{"compound": "4H-SiC", "system": "aluminum at an interstitial site, 4H polytype, charge state +1", "method": "HSE06 (partly with r2SCAN force constants) + T-matrix", "remark": "not checked against measurements; the defect's scattering is probably a little low; a charged defect's resonance can depend on the cell's size; from a small supercell, whose images affect the defect strongly", "lowest resonant phonon-scattering frequency (sharp or broad, from the scattering phase shifts) [THz]": 6.0}
{"compound": "α-Ga2O3", "space_group": "R-3c", "system": "magnesium atom occupying a gallium lattice site, q = +1", "method": "r2SCAN + T-matrix", "remark": "not checked against measurements; the defect's scattering is probably a little low; a charged defect's resonance can depend on the cell's size", "lowest resonant phonon-scattering frequency (sharp or broad, from the scattering phase shifts) [THz]": 7.4}
{"compound": "AlN", "system": "nickel at an interstitial site, q = +1, spin S = 1/2", "method": "r2SCAN + T-matrix", "remark": "not checked against measurements; the defect's scattering is probably a little low; a charged defect's resonance can depend on the cell's size; leaves out scattering by the defect's spin or reorientation", "lowest resonant phonon-scattering frequency (sharp or broad, from the scattering phase shifts) [THz]": 3.1}